Computed values

compound & case & method & remark & shortest bond length Pt-Pt [Å] & longest bond length Pt-Pt [Å] & bond length Pt-Cl (to the adsorbate) [Å] \\
\hline
clean Pt(111) & surface Pt atom (bonded to 9 Pt, and to Cl of the adsorbate; level with the adsorbate-free surface's top heavy atom; one of 6 alike) beside the adsorbed product of the step WCl4* → WCl3* + Cl* (earlier: WCl5 dissociates at its bond to Cl), coverage = 0.94/nm2 & r²SCAN+rVV10 & the program warned about the relaxation's electronic state; the product may have lower forms & 2.70 & 3.02 & 2.50 \\